{"compound": "freestanding (001)-oriented brookite (Pbca) TiO2 film 6 cation layers thick", "system": "top and bottom surfaces each with 5 H2O added per 50 Å², Miller indices of the 9.2 × 5.4 × 5.1 Å cell", "method": "one-shot HSE06 on r2SCAN+rVV10 orbitals and geometries", "remark": "not checked against measurements; these methods wrongly put other TiO2 phases below rutile", "energy above the bulk rutile polymorph (P42/mnm) plus free H2O at 0 K [meV per cation]": -112.6, "ΔE_bulk of the parent crystal vs. rutile (P42/mnm) [meV per cation]": -42.7}